First-principles data

When a Mo atom (in C12H31MoN4; bonded to 4 N, and to O of the surface) of reacted Mo(NtBu)2(NMe2)2 (turned into C12H31MoN4 (with H from the slab, on O)) on amorphous Al2O3 with 7.2 OH per nm² (coverage 0.45 per nm²) is calculated with r2SCAN+rVV10 (remark: one small patch, and a learned potential made the glass; the surface is metastable, as it has a lower form; other products may be lower), the shortest bond length Mo-N is 1.75 Å, the longest bond length Mo-N is 2.25 Å, the bond length Mo-O (to the surface) is 2.16 Å and the height above the adsorbate-free surface's top heavy atom is 1.3 Å.